Simulation summary

| formula | space group | system | functional | remark | result |
|---|---|---|---|---|---|
| titanium trialuminide | I4/mmm, No. 139 | In_Ti center, rich limits set by the pure elements or spontaneous vacancies, ignoring other compounds | PBEsol on r²SCAN geometries | not checked against measurements | solution energy (Ti-rich, In from bulk In) 2.94 eV; solution energy (Al-rich, In from bulk In) 1.32 eV |
| interstitial Pt in amorphous Ta4N5 | - | relaxed from the largest voids, mean over sites | RPBE on r²SCAN geometries | not checked against measurements; a learned potential made the glass | solution energy (against bulk Pt) 0.33 eV |
| amorphous SiBCN with 8% H (modelled as Si28B24N54C8H10) | - | one Ne atom, at one cell's lowest site, centred 3 Å from the nearest atom of the undisturbed glass, closest contact Ne to H 3.00 Å | PBE0-D3(BJ) on r²SCAN+rVV10 geometries | not checked against measurements; the glass is a bond-switching model | solution energy (from the free gas, negative if bound) -0.10 eV |
| columbium | Im-3m, No. 229 | C bound to a monovacancy, C next to 6 Nb, including the vacancy's formation, C taken from diamond | r²SCAN | not checked against measurements | solution energy (without zero-point energy) 1.36 eV |
| an extra Bi atom in organosilicate glass (SiCOH) with one methyl group to each Si | - | charge 0, mean over cells' lowest sites | HSE06 on r²SCAN geometries | not checked against measurements; the glass is a bond-switching model | solution energy (against a free Bi atom) 0.25 eV |
| amorphous silicon oxycarbide with 9% C and no H (modelled as Si42C10O64) | - | one HCl molecule, at one cell's lowest site, centred 2.96 Å from the nearest atom of the undisturbed glass, closest contact H to O 1.70 Å | rev-vdW-DF2 on r²SCAN+rVV10 geometries | not checked against measurements; the glass is a bond-switching model; for the intact gas, which may also react with the glass | solution energy (from the free gas, negative if bound) -0.51 eV |
| an extra In atom in hydrogenated amorphous silicon carbonitride (SiCN:H) with 39% H | - | charge +2, Fermi level at mid-gap, mean over cells' lowest sites | r²SCAN | not checked against measurements; the glass is a bond-switching model; charge or spin leaves the guest in some cells; the glass settled further in some cells | solution energy (against bulk In) 4.03 eV; solution energy (against a free In atom) 1.63 eV |
| one Rh atom dissolved in the fluorosilicate dielectric (SiOF) with 7% F | - | charge 0, mean over cells' lowest sites | r²SCAN+rVV10 on r²SCAN geometries | not checked against measurements; the glass is a bond-switching model | solution energy (against bulk Rh) 4.23 eV; solution energy (against a free Rh atom) -1.56 eV |
| additional Ga atom in phosphosilicate glass (PSG) containing one P atom for every eight Si atoms | - | charge +2, Fermi level at mid-gap, mean over cells' lowest sites | HSE06 on r²SCAN geometries | not checked against measurements; the glass is a bond-switching model | solution energy (against a free Ga atom) -0.03 eV |
| tungsten mononitride | Pm-3m, No. 221 | Li_i center | RPBE on r²SCAN geometries | not checked against measurements | solution energy (against bulk Li) -1.55 eV |
| scandium trialuminide | Pm-3m, No. 221 | Ag_Al center | PBEsol on r²SCAN geometries | not checked against measurements | solution energy (against bulk Ag and bulk Al) 0.02 eV |
| interstitial Al in amorphous CaMgSi2O6 | - | charge 0, mean over cells' lowest sites | HSE06 on r²SCAN geometries | not checked against measurements; a learned potential made the glass; charge or spin leaves the guest in some cells | solution energy (against a free Al atom) -2.53 eV |